Calculated properties

According to r2SCAN meta-GGA, Au3Zn2Al [Cmmm] has a heat of formation of -0.3 eV atom⁻¹.
At the HSE06 hybrid DFT level, YNi3Cu2 [P6/mmm] ((0001) plane strained biaxially by -0.75%) shows a density of states N(E) averaged over approximately EF ± 0.2 eV of 0.412 states/eV per atom, an E_strain of 1.319 meV atom⁻¹ and a mean biaxial stress (tension positive) of -1.983 GPa.
According to r2SCAN meta-GGA, Ba4AlGa3O10 [Fmm2] has an electron effective mass of 0.25 m₀.
According to DFT (PBEsol), SrPtO3 [P6_3mc] has a static relative permittivity of 14.
According to r2SCAN+D3(BJ), SrN3Br [P2_1/m] has a calculated direct band gap of 4.379 eV.
According to WC, TaIrAl [I4mm] has a density of states N(E) averaged over approximately EF ± 0.2 eV of 0.603 states/eV per atom and a ⟨vF⟩ of 4.143 10⁵ m/s.
According to rVV10, TaNb3Se2 [P4mm] (-1.5% biaxial strain in the (001) plane) has a volume per atom of 19 Å³ per atom.
At the r2SCAN meta-GGA level, TiZrGe2As2 [P4mm] shows a density of states N(E) averaged over approximately EF ± 0.2 eV of 0.349 states/eV per atom, an arithmetic mean of the Voigt and Reuss shear moduli of 78.56 GPa, a Young's modulus (Voigt–Reuss–Hill average) of 193.0 GPa, a c11 of 236.6 GPa, a c12 of 64.67 GPa and a c13 of 57.11 GPa.
According to r2SCAN meta-GGA, InAuNiSn [P3m1] ((11-20) plane strained biaxially by +0.75%) has a bulk resistivity at room temperature of 9 uOhm cm.
According to r2SCAN+D3(BJ), Sc2ZnAl [P4/mmm] has a density of states N(E) averaged over approximately EF ± 0.2 eV of 0.555 states/eV per atom and a ⟨vF⟩ of 3.866 10⁵ m/s.
At the DFT-LDA level, Au2Ga2S3Se [C2] shows a heat of formation of -0.4 eV atom⁻¹.
At the GLLB-SC level, GaBP2 [P-4m2] (under uniaxial strain of +1% in the [001] direction, other dimensions fixed) shows a calculated bandgap energy of 0.8 eV.
According to r2SCAN meta-GGA, Rh2PtCu3 [Amm2] (+4.5% shear deformation between [100] and [010]) has a lowest q = 0 optical phonon frequency ν_opt (minus sign if imaginary) of 111.8 1/cm.
According to HSE06 hybrid DFT, BaPdCuGa [R3m] has a density of states N(E) averaged over approximately EF ± 0.2 eV of 0.543 states/eV per atom and a ⟨vF⟩ of 5.719 10⁵ m/s.
According to r2SCAN meta-GGA, SrAg2Te2 [I4/mmm] has a volume per atom of 28 Å³ per atom.
According to r2SCAN+D3(BJ)-ATM, Al4InP3Se3 [Pmm2] (at the lattice parameters of Al4GaP3Se3) has a lowest q = 0 optical phonon frequency ν_opt (minus sign if imaginary) of 50.17 1/cm, a relative permittivity εr (electronic contribution, averaged over directions) of 6.726 and a mean long-wavelength refractive index of 2.593.
At the DFT (PBEsol) level, Y2ZnAl [Immm] shows a volume per atom of 22 Å³ per atom.
At the DFT (PBEsol) level, AgZr6Al [P4/mmm] shows a c33 of 146.0 GPa, a c44 of 52.62 GPa, a νH of 0.323, an aggregate compressional wave velocity VP of 4.856 km s⁻¹, an isotropic aggregate VS of 2.485 km s⁻¹ and a ΘD (elastic) of 303.4 K.
At the DFT (PBEsol) level, BeZnCd2Se4 [P-42m] shows a calculated bandgap energy of 1.2 eV.
According to PET-OMAD-S (machine-learned potential), In3Al4P3As4 [R3m] has a volume per atom of 24 Å³ per atom.
At the r2SCAN meta-GGA level, Au2PdIn [I-4m2] shows a calculated bandgap energy of 0.0 eV.
According to DFT (PBEsol), SrAuO2 [C2/m] has a volume per atom of 15 Å³ per atom.
At the DFT (PBEsol) level, L12 TiRh3 (uniaxial [111] strain of +1.5%) shows a density of states N(E) averaged over approximately EF ± 0.2 eV of 0.921 states/eV per atom, a ⟨vF⟩ of 4.049 10⁵ m/s, an E_strain of 4.343 meV atom⁻¹ and a tension-positive uniaxial stress of 6.626 GPa.
At the rev-vdW-DF2 level, ZrTiAgCu [P4mm] shows a density of states N(E) averaged over approximately EF ± 0.4 eV of 0.637 states/eV per atom.